DFT results

1. Ge1 Si2 Sn1 (P3m1), +3% uniaxial strain along [11-20], other dimensions held: PET-OMat-S (machine-learned potential) strain energy per atom 7.084 meV/atom, longitudinal stress in uniaxial tension (+) or compression (−) 3.024 GPa
2. Bi1 In1 Pt2 (Pmn2$_1$): PET-OMAD-S (machine-learned potential) (remark: doubtful: it relaxed to a cell whose proportions differ from the given one's by over 8%) G$_H$ 22.21 GPa, Young's modulus (Voigt–Reuss–Hill average) 62.67 GPa
3. RbAlF4 (P4/mbm): HSE06@PBE computed E$_g$^dir 9.657 eV
4. P2 Si1 Zn1 (P4/mmm): DFT-LDA (remark: doubtful) mean magnitude of the group velocity on the Fermi surface 9.936 10⁵ m/s
5. hexagonal GaP, -2% biaxial strain in the (10-10) plane: CHGNet 0.3.0 (machine-learned potential) min. optical phonon freq. at Γ (imag. as negative) 41.99 cm⁻¹
6. Ba1 Ca1 O6 Sn2 (P4/mmm): DFT (PBEsol) ΔE$_f$ -2.3 eV per atom
7. LuGaPAs (Pmm2): PET-OMat-S (machine-learned potential) V/N 27 Å³/atom
8. Cd1 O4 Zn3 (Pm), -3% biaxial strain in the (001) plane: r2SCAN meta-GGA (remark: doubtful: it includes the strain energy of another functional's geometry) strain energy per atom -2.169 meV/atom
9. In1 La3 (P6$_3$/mmc), -2.4% biaxial strain in the (10-10) plane: DFT (PBEsol) c lattice constant 5.426 Å, theoretical density 7.343 g/cm^3, mean nearest-neighbour distance 3.249 Å, shortest La–X distance (X in the first shell) 3.197 Å, longest La–neighbour distance in the first coordination sphere 3.863 Å, relative change in the (10-10) interplanar spacing 2.395 %
10. HfTiN2 (P-3m1): SevenNet-0 (machine-learned potential) elastic stiffness constant C$_{44}$ 114.9 GPa, isotropic Poisson ratio (VRH) 0.314, longitudinal sound velocity v$_l$ (polycrystalline) 6.658 km s⁻¹, v$_t$ (polycrystal) 3.465 km s⁻¹, Debye characteristic temperature from elastic data 523.8 K
11. C6 Y1 (Pm-3m): r2SCAN meta-GGA ΔE$_f$ 2.1 eV per atom
12. La2PdSi6 (Amm2): DFT (PBEsol) ΔE$_f$ -0.5 eV per atom
13. Cu2PdSn (F-43m): PET-OMat-S (machine-learned potential) V/N 15 Å³/atom
14. As4 Ga1 In3 (P-43m), +1.6% uniaxial strain along [111], other dimensions held: DFT (PBE) mean nearest-neighbour distance 2.593 Å, shortest In–X distance (X in the first shell) 2.679 Å, longest In–neighbour distance in the first coordination sphere 2.693 Å
15. Ag1 In1 Ni2 (P-6m2), -1.5% biaxial strain in the (0001) plane: MACE-MPA-0 (machine-learned potential) V/N 16 Å³/atom
16. Ru6PdNiSi4 (Pm): DFT-LDA density of states within about 0.4 eV of the Fermi energy 0.817 states/eV per atom